{"compound": "α-quartz SiO2(0001) with 9.7 OH per nm², all in geminal Si(OH)2 pairs", "system": "etch step (*O)2Si(OH)2 + FNO(g) → (*O)2SiF(OH) + OH(NO)(g) (FNO replacing OH), 1.44 nm² cell", "method": "ωB97M-V//r2SCAN+rVV10 with a CCSD(T) cluster correction", "remark": "r2SCAN+rVV10 missed its lab check on barriers; a lower path may exist", "intrinsic activation energy (relative to the adsorbed reactant) [eV]": 0.69, "saddle-point energy relative to the separated reactants [eV]": 0.40, "reverse activation barrier relative to the adsorbed products [eV]": 1.04, "E_a,overall (largest rise from any state to a later one, incl. desorption) [eV]": 0.71}